Calculated properties

Q: What does HISS give for La_Zr in HfZrO₄ (Pc) (μ_tot(q = 0) = 1 μB, μ_tot(q = -1) = 0 μB) (remark: the same atoms are lower as another defect)?
A: The mass-weighted displacement ΔQ between charge states 0 and -1 is 2.94 amu^½ Å and the largest shift in atomic position between the relaxed 0 and -1 charge states is 0.25 Å.

Q: What does HISS give for the As_Si–Al_Si complex in quartz (SiO₂) (P3₂21) (μ_tot(q = 0) = 0 μB, μ_tot(q = -1) = 1 μB) (remark: one charge is never the lowest (negative U))?
A: The mass-weighted displacement ΔQ between charge states 0 and -1 is 4.99 amu^½ Å and the largest shift in atomic position between the relaxed 0 and -1 charge states is 0.58 Å.

Task: estimate the HSE result for the Hᵢ–V_N complex in beta-Si₃N₄ (N site with 3 Si ligands, mean bond length 1.74 Å, net spin moment 0 μB when the charge is 0 and 1 μB when it is -1, metastable geometry at charge 0) (remark: one charge is never the lowest (negative U)).
Answer: mass-weighted displacement ΔQ between charge states 0 and -1 2.64 amu^½ Å and largest shift in atomic position between the relaxed 0 and -1 charge states 0.63 Å

Q: What does HSE give for H_i near the Si₃N₄/Al₀.₂₅Ga₀.₇₅N interface, both polar faces of Al₀.₂₅Ga₀.₇₅N (Al₀.₂₅Ga₀.₇₅N side of interface 2, 2.0 Å in, N face (0001̄) against Si₃N₄, bonds to 1 N when q = +1, to 3 Al when q = -1) (remark: one site in one model; one charge is only metastable; this method missed its lab check; includes rebonding)?
A: The mass-weighted displacement ΔQ between charge states +1 and 0 is 2.6 amu^½ Å.

Task: estimate the HSE result for the Hᵢ–Sn_Hf complex in m-HfO₂ (μ_tot(q = -2) = 1 μB, μ_tot(q = -3) = 0 μB) (remark: one charge is never the lowest (negative U); the pair isn't bound at some charges).
Answer: mass-weighted displacement ΔQ between charge states -2 and -3 3.05 amu^½ Å and largest shift in atomic position between the relaxed -2 and -3 charge states 0.40 Å

Task: estimate the HSE result for the C_Si–C_Si complex in diamond cubic Si (Fd3̄m) (μ_tot(q = -1) = 1 μB, μ_tot(q = -2) = 0 μB) (remark: the pair isn't bound at some charges).
Answer: mass-weighted displacement ΔQ between charge states -1 and -2 0.92 amu^½ Å and largest shift in atomic position between the relaxed -1 and -2 charge states 0.12 Å

Task: estimate the r²SCAN result for Nb_Ga in beta-Ga₂O₃ (C2/m) (6-fold O-coordinated Ga site, mean distance 2.00 Å, total magnetic moment 0 μB for q = +2 and 1 μB for q = +1).
Answer: mass-weighted displacement ΔQ between charge states +2 and +1 1.83 amu^½ Å and largest shift in atomic position between the relaxed +2 and +1 charge states 0.12 Å

Q: What does HISS give for N_O in anatase TiO₂ (total magnetic moment 1 μB for q = +6 and 0 μB for q = +5, metastable configuration at q = +5) (remark: it has rearranged away from the named sites; one charge is never the lowest (negative U); an unsure charge correction)?
A: The mass-weighted displacement ΔQ between charge states +6 and +5 is 4.11 amu^½ Å and the largest shift in atomic position between the relaxed +6 and +5 charge states is 0.52 Å.

Task: estimate the DD-r2SCAN result for Ag on In's site in zinc-blende InP (F-43m) (net spin 2 μB at charge 0 and 1 μB at charge -1).
Answer: mass-weighted displacement ΔQ between charge states 0 and -1 2.20 amu^½ Å and largest shift in atomic position between the relaxed 0 and -1 charge states 0.07 Å

Task: estimate the r²SCAN result for N on O's site in rutile SnO2 (P42/mnm) (net spin 1 μB at charge +4 and 2 μB at charge +3, in a metastable form at charge +4) (remark: it has rearranged away from the named sites; the same atoms are lower as another defect; one charge is never the lowest (negative U); one charge would lose its carrier to a band).
Answer: mass-weighted displacement ΔQ between charge states +4 and +3 6.27 amu^½ Å and largest shift in atomic position between the relaxed +4 and +3 charge states 0.61 Å

Q: What does HISS give for W_Si in 3C-SiC (F4̄3m) (μ_tot(q = +1) = 1 μB, μ_tot(q = 0) = 2 μB)?
A: The mass-weighted displacement ΔQ between charge states +1 and 0 is 0.60 amu^½ Å and the largest shift in atomic position between the relaxed +1 and 0 charge states is 0.05 Å.

Q: What does HSE give for Ge on C's site next to Mg on C's site in C (Fd-3m) (net spin 0 μB at charge 0 and 1 μB at charge -1) (remark: it has rearranged away from the named sites)?
A: The mass-weighted displacement ΔQ between charge states 0 and -1 is 2.10 amu^½ Å and the largest shift in atomic position between the relaxed 0 and -1 charge states is 0.37 Å.